DFT (r2SCAN) gives FeGa2 [P4/mmm] (remark: not the ground state; doubtful) a calculated electronic band gap of 0.00 eV.

hybrid DFT (HSE06) predicts that Mg4WTe3O16 [C2] (-3% biaxial strain in the (001) plane) has a calculated electronic band gap of 4.31 eV.

evGW@r²SCAN predicts that CsAuHgO₂ [Cmme, orthorhombic] has a calculated electronic band gap of 2.63 eV.

rVV10 gives Cu₃Ag₆In₂ [C2/m, monoclinic] a calculated electronic band gap of 0.00 eV.

hybrid DFT (HSE06) gives Sc₄CSeS₂ [Cmmm, orthorhombic] a calculated electronic band gap of 0.00 eV.

DFT (PBEsol) predicts that Lu₂C₂N₄O [C2/c, monoclinic] (under biaxial strain of -1% in the (001) plane) has a calculated electronic band gap of 3.43 eV.

rVV10 predicts that VS₃ [P1̄, triclinic] (+4.5% [100]/[010] shear strain) has a calculated electronic band gap of 0.00 eV.

DFT (r2SCAN) predicts that Pd₃Ge [Pmmn, orthorhombic] has a calculated electronic band gap of 0.00 eV.

GW (G₀W₀@PBE) predicts that ordered AlP₀.₅As₀.₅ [P4̄m2, tetragonal] has a calculated electronic band gap of 2.10 eV.

PBE0-1/3 predicts that CaGeC2O6 [R-3] has a calculated electronic band gap of 6.38 eV.

HSE06+D3 predicts that C₁₀H₅F₅Fe [P2₁/m, monoclinic] (under 3 GPa pressure) has a calculated electronic band gap of 4.91 eV.

hybrid DFT (HSE06) gives ScNb3C2P2 [P3m1] (+1% uniaxial strain along [1-100]) a calculated electronic band gap of 0.00 eV.